Calculated properties

thallium copper oxide (TlCu$_{2}$O$_{2}$) in Imma, at 300 kelvin; r²SCAN; lattice thermal conductivity: 3.1 W/mK; lattice contribution to thermal conductivity in the isotopically pure limit: 3.2 W/mK; lattice thermal conductivity κ$_{L}$ for 100 nm grains: 2.5 W/mK; lattice thermal diffusivity: 1.3 mm²/s; C$_{V}$: 2.34 MJ/(m³ K); anharmonic phonon line width in % of frequency (heat-capacity-weighted average): 2.1